formula	case	theory	remark	activation barrier (from the adsorbed state) [eV]	transition-state energy (relative to the separated reactants) [eV]	reverse barrier [eV]	overall barrier (largest rise from any state to a later one) [eV]
a-SiO2 surface, F surface density 4.1 nm⁻²	etch step (*O)2SiF2 + CF3(g) → (*O)SiF2(CF3) + *O• (CF3• breaking the Si-O back bond, from the Si side; once the site has reacted with 1 HF), initial bond lengths at one Si site: Si–F 1.56 and 1.57 Å, Si–O 1.60 and 1.60 Å, cell area 1.45 nm²	HSE06-D3(BJ)//r2SCAN+rVV10 with a ωB97M-V cluster correction	r2SCAN+rVV10 missed its lab check on barriers; one patch of a glass that a learned potential made; one site of one small amorphous model; semilocal DFT tends to lower or remove radicals' barriers; the surface is metastable, as it has a lower form	2.68	2.50	0.26	2.68